Calculated properties

When the reaction N-H* + N-B(NH2)2* → (N)2B(NH2)* + NH3 (condensation; following N-H* + BCl3 → N-BCl2* + HCl and then N-BCl2* + NH3 → N-BCl(NH2)* + HCl and then N-BCl(NH2)* + NH3 → N-B(NH2)2* + HCl; the grafted B is bonded to one NH of the surface) on β-Si3N4(0001) slab with 6.0 NH2 and 6.0 NH surface sites per nm² (simulation cell of area 1.50 nm²) is calculated with HSE06-D3(BJ)//r2SCAN+rVV10, the computed E_gap (thin slab, incl. surface states, before reaction) is 4.17 eV, the ε_HOMO of the starting slab relative to the vacuum level is -4.91 eV, the energy of the slab's lowest unoccupied state relative to the vacuum level before reaction is -0.74 eV, the computed HOMO–LUMO gap of the thin slab after reaction (including surface states, any gaseous by-product removed) is 4.19 eV, the position of the slab's highest filled level on the vacuum scale following the reaction and release of any volatile product is -4.94 eV and the lowest unoccupied orbital energy of the slab on the vacuum scale after the step, once any gaseous product has left is -0.76 eV.